| Formula | Case | Method | Remark | Energy of the heaped or upright form less the flat-lying form [eV] |
|---|---|---|---|---|
| 6-atom nickel cluster on the bare (0001) face of β-Si3N4 | unreacted with the surface | rev-vdW-DF2 | the same calculation in r2SCAN+rVV10 missed its lab check; the surface is metastable, as it has a lower form | 0.59 |
| Cu_3/Si(100)-(2×1) with each dimer capped by one OH and one H, all OH groups lying along one side of the row | unreacted with the surface | DFT-PBEsol | the same calculation in r2SCAN+rVV10 missed its lab check; an atom lies within the surface; rests on an intact structure that is metastable against reacting with the surface; the flat form isn't level | 0.25 |
| a 5-atom Bi cluster on Ru(0001), with a quarter layer of O in hcp hollows (2×2) | unreacted with the surface | r²SCAN+rVV10 | this method missed its lab check; a larger cell may hold a lower, longer shape; the slab's magnetism may be an artefact | 1.57 |
| m-HfO2(-111)-supported Pt_6 cluster (bare support) | unreacted with the surface | r²SCAN+rVV10 | this method missed its lab check; rests on an intact structure that is metastable against reacting with the surface; the flat form isn't level | -0.27 |
| Cu_5 supported on the 0.5 ML (2×1) phase of O chemisorbed in the threefold hollows of W(110) | unreacted with the surface | r²SCAN+rVV10 | this method missed its lab check; a larger cell may hold a lower, longer shape; rests on an intact structure that is metastable against reacting with the surface | 0.22 |
| cobalt cluster (n = 3) on a bare NiAl(110) substrate | unreacted with the surface | r²SCAN+rVV10 | this method missed its lab check | 1.46 |
| a 2-atom Sb cluster on monolayer WSe2 | unreacted with the surface | r²SCAN+rVV10 | this method missed its lab check | 0.06 |
| Ni_3/α-cristobalite SiO2(101), F coverage 4.9 per nm² | unreacted with the surface | DFT-PBEsol | the same calculation in r2SCAN+rVV10 missed its lab check; an atom lies within the surface; rests on an intact structure that is metastable against reacting with the surface | -0.12 |
| Sb cluster with 5 atoms on Ta(110) | unreacted with the surface | r²SCAN+rVV10 | this method missed its lab check | 5.26 |
| Al cluster with 5 atoms on Rh(111) | unreacted with the surface | r²SCAN+rVV10 | this method missed its lab check; a larger cell may hold a lower, longer shape; the program warned about an electronic state; the slab's magnetism may be an artefact | 2.08 |
| supported Au_3 cluster on a graphene sheet | unreacted with the surface | DFT-PBEsol | the same calculation in r2SCAN+rVV10 missed its lab check | -0.66 |
| a 5-atom Mo cluster on monolayer 1T-PtSe2 | unreacted with the surface | rev-vdW-DF2 | the same calculation in r2SCAN+rVV10 missed its lab check; rests on an intact structure that is metastable against reacting with the surface; the flat form isn't level | -1.17 |
| copper cluster (n = 6) on a bare InP(110) substrate | unreacted with the surface | DFT-PBEsol | the same calculation in r2SCAN+rVV10 missed its lab check; may include a change of the surface itself; an atom lies within the surface; rests on an intact structure that is metastable against reacting with the surface; the flat form isn't level | -0.23 |
| a 4-atom Mo cluster on monolayer MoTe2 | unreacted with the surface | rev-vdW-DF2 | the same calculation in r2SCAN+rVV10 missed its lab check | -0.54 |
| a 6-atom Ag cluster on bare cubic TaN(100), distorted | unreacted with the surface | r²SCAN+rVV10 | this method missed its lab check; the slab's magnetism may be an artefact; a soft, vacancy-free slab, unlike the real crystal | 0.53 |
| a 2-atom Mo cluster on bare α-MoO3(010) | unreacted with the surface | DFT-PBEsol | the same calculation in r2SCAN+rVV10 missed its lab check; an atom lies within the surface | 0.62 |
| a 5-atom Mo cluster on Cu(111) | unreacted with the surface | DFT-PBEsol | the same calculation in r2SCAN+rVV10 missed its lab check | 0.34 |
| Mo_4 on F-terminated TiN(111), F filling every site of the next N layer | unreacted with the surface | r²SCAN+rVV10 | this method missed its lab check; a larger cell may hold a lower, longer shape; rests on an intact structure that is metastable against reacting with the surface; an idealized termination; the flat form isn't level | -0.20 |
| a 4-atom Au cluster on Pt(111) | unreacted with the surface | DFT-PBEsol | the same calculation in r2SCAN+rVV10 missed its lab check; a larger cell may hold a lower, longer shape | 0.38 |
| a 3-atom Sb cluster on bare α-Al2O3(0001) | unreacted with the surface | rev-vdW-DF2 | the same calculation in r2SCAN+rVV10 missed its lab check; the flat form isn't level | 1.29 |
| 3-atom iridium nucleus on clean WC(0001) (W-terminated) | unreacted with the surface | r²SCAN+rVV10 | this method missed its lab check | 3.63 |
| Ti_3/h-BN monolayer | unreacted with the surface | r²SCAN+rVV10 | this method missed its lab check | 1.25 |
| silver cluster (n = 6) on a bare GaAs(110) substrate | unreacted with the surface | rev-vdW-DF2 | the same calculation in r2SCAN+rVV10 missed its lab check; a larger cell may hold a lower, longer shape; the flat form isn't level | 0.31 |
| Ir_6 on a bare (110)-oriented rutile TiO2 substrate | unreacted with the surface | rev-vdW-DF2 | the same calculation in r2SCAN+rVV10 missed its lab check; depends on the slab's thickness | -0.55 |